First-principles data

compound  system  theory  remark  electron affinity measured from the bulk EC to the mean of the two surface vacuum levels [eV]
a free-standing (100) film of 2 cation layers cut from monoclinic (P21/c) HfO2  bare  r2SCAN+rVV10  not checked against measurements; the k-mesh can miss a band edge  3.14